first transition state in the aqueous cleavage of the Si-O bond of Si(OH)3-OB(OH)3⁻ (a cluster model of borosilicate glass) by OH⁻, 3 further explicit waters, etchant at 1 mol/L, associative path; at this point: Si-O forms
functional: ωB97M-V/SMD//B3LYP-D4
remark: continuum solvation is poor at so high a charge
WBI(Si–O_leaving): 0.74
central Si atomic charge (IAO): 1.88 e
intrinsic atomic orbital (IAO) charge of the departing oxygen: -0.93 e
WBI(Si–O, forming): 0.24

a shorted capacitor of wurtzite Al0.67Sc0.33N (0001) between Ti-ended TiN(111) electrodes, 8 cation planes thick, ordered alloy with zigzag chains of the rarer cation, rock-salt TiN strained to fit the film, abrupt single-domain model, with 2/3 N added for each outermost cation at its top interface, polarized toward the top interface
functional: LDA on r²SCAN+rVV10 geometries
remark: not checked against measurements; the electrode is strained by up to 5.6%
top-interface n-type SBH change from its stoichiometric value: -0.03 eV